When interstitial O near the interface of SiO2 on Si(110) (1.2 Å into the Si from interface 2, bonded to 2 Si at charge 0, bonded to 2 Si at charge -2) is calculated with TASK (remark: one site in one model; one charge is only metastable; its rebonding leaves an atom further out short of a bond; the same calculation in HSE06 missed its lab check), the transition level above valence band of Si (0/-2) is 2.43 eV. When an H atom (neighbours Ga at 1.64 Å (which has 3 O), In at 2.29 Å (5 O); nearest O at 2.60 and 2.70 Å) at an O vacancy holding two H (charge +2; as one H on metal and a hydroxyl; the missing O was bonded to 2 In and 2 Ga; nearest metals Ga at 1.7 Å, In at 2.3 Å, In at 2.4 Å, Ga at 2.6 Å and In at 3.5 Å) in amorphous phase of In-Ga-Zn-O with 3:2:1 cation stoichiometry is calculated with LAK on r²SCAN geometries (remark: such values missed their lab check, which had only other elements; a learned potential made the glass), the quadrupole coupling C_Q of ²H is 0.059 MHz and the field-gradient asymmetry η is 0.28.